Simulation summary

Task: estimate the r2SCAN result for monoclinic KNaLi2Be4P4 (#12).
Answer: lattice constant a 18.11 Å, lattice constant b 3.667 Å, lattice constant c 6.361 Å, density 1.979 g/cm³, mean distance to the nearest neighbour 2.396 Å and β of the conventional cell 110.5 °

Task: estimate the r2SCAN result for tetragonal BaRh2P2 (#139) (remark: without LO-TO splitting).
Answer: highest zone-center phonon frequency 379 cm-1